formula, method, remark, n at 1550 nm
amorphous Te₈₂Ge₁₈, r2SCAN with HSE06's shift, a learned potential made the glass, 4.425
amorphous Se₉₅As₅, r2SCAN with HSE06's shift, a learned potential made the glass, 2.645
amorphous Te₃₂As₃₀Ge₂₀Sb₁₈, r2SCAN with HSE06's shift, a learned potential made the glass, 4.801
amorphous Te₃₆Sb₃₁Si₁₉Ga₁₄, r2SCAN with HSE06's shift, a learned potential made the glass, 4.407
amorphous Se₄₄Ge₂₅Si₂₀Ga₁₁, r2SCAN with HSE06's shift, a learned potential made the glass, 3.116
amorphous Ga₀.₂₅Si₀.₂₅S₀.₅, r2SCAN with HSE06's shift, a learned potential made the glass, 2.525
amorphous Te₄₇S₃₃P₁₅Ge₅, r2SCAN with HSE06's shift, a learned potential made the glass, 3.809
amorphous Se₅₀S₄₅Sb₅, r2SCAN with HSE06's shift, a learned potential made the glass, 2.467
amorphous Ge10Se50S40, r2SCAN with HSE06's shift, a learned potential made the glass, 2.318
amorphous As15Te59Se26, r2SCAN with HSE06's shift, a learned potential made the glass, 4.296
amorphous Sb₅₀Se₃₃As₁₇, r2SCAN with HSE06's shift, a learned potential made the glass, 4.690
amorphous Ge₀.₃As₀.₂Sb₀.₂Te₀.₃, r2SCAN with HSE06's shift, a learned potential made the glass, 5.051
amorphous As₅₀Te₄₅Sn₅, r2SCAN with HSE06's shift, a learned potential made the glass, 4.600
amorphous Ge48S38Te14, r2SCAN with HSE06's shift, a learned potential made the glass, 3.639
amorphous S₃₈Ge₃₅Te₂₇, r2SCAN with HSE06's shift, a learned potential made the glass, 3.054
amorphous Se₇₆Ge₂₄, r2SCAN with HSE06's shift, a learned potential made the glass, 2.428
amorphous Se₅₂Ge₂₀Te₁₈P₁₀, r2SCAN with HSE06's shift, a learned potential made the glass, 2.832
amorphous Ge₅₀Te₃₅Sb₁₀Sn₅, r2SCAN with HSE06's shift, a learned potential made the glass, 5.135
amorphous Te₃₇Ge₃₀As₂₀S₁₃, r2SCAN with HSE06's shift, a learned potential made the glass, 3.968
amorphous Te₄₅Si₂₅Se₂₅Ge₅, r2SCAN with HSE06's shift, a learned potential made the glass, 2.870
amorphous Te₈₉Si₆Sb₅, r2SCAN with HSE06's shift, a learned potential made the glass, 4.604
amorphous Ge₀.₄As₀.₁Te₀.₅, r2SCAN with HSE06's shift, a learned potential made the glass, 4.699
amorphous P5Se82Te13, r2SCAN with HSE06's shift, a learned potential made the glass, 2.975
amorphous Te₃₉Se₃₅P₁₅Ge₁₁, r2SCAN with HSE06's shift, a learned potential made the glass, 3.540
amorphous Ge25S25Se25Te25, r2SCAN with HSE06's shift, a learned potential made the glass, 2.754
amorphous Ge23In11Se66, r2SCAN with HSE06's shift, a learned potential made the glass, 2.534
amorphous Se₄₁Ge₂₇Te₂₀S₁₂, r2SCAN with HSE06's shift, a learned potential made the glass, 2.693
amorphous S₅₀Ag₂₀Ge₁₉Si₁₁, r2SCAN with HSE06's shift, a learned potential made the glass, 2.671
amorphous Te₆₄Sb₂₁Si₁₅, r2SCAN with HSE06's shift, a learned potential made the glass, 3.853
amorphous Te₄₅Se₃₆Si₁₄Ge₅, r2SCAN with HSE06's shift, a learned potential made the glass, 3.262